First-principles data

Formula; Symmetry; System; Theory; Remark; Isotropic ¹⁸¹Ta hyperfine coupling a [MHz]
hafnium zirconate (HfZrO4); Pc; tantalum–lanthanum defect pair (TaHf–LaZr), polar orthorhombic phase, Hf and Zr in alternate (001) planes, charge +1, spin 1/2, about C1 symmetry, nucleus: Ta with 7 O at 1.93 to 2.24 Å, part of the defect, 5.12 Å from the atom with the most spin; PBEsol on HSE06 geometries; "transition-metal guests' couplings missed their lab check; a lower, rearranged state exists; the PAW potential made test molecules' isotropic parts too large; the isotropic part lacks core polarization"; -2.02
rutile SnO2; P42/mnm; Ta on Sn's site next to Zn on Sn's site, charge +1, spin 1, about C1 symmetry, nucleus: Ta with 6 O at 1.86 to 2.09 Å, part of the defect, 4.9 Å from the atom with the most spin; PBEsol on HSE06 geometries; "transition-metal guests' couplings missed their lab check; not a gapped ground state in this method; the PAW potential made test molecules' isotropic parts too large; the isotropic part lacks core polarization"; -1.97